We ran LDA (VWN) on Sc2Au2CuAg (space group I4/mmm) (remark: doubtful: it includes the strain energy of another functional's geometry) and found that its enthalpy of mixing ΔH_mix from the P4/mmm end members ScAuAg and ScAuCu is 13.35 meV atom⁻¹.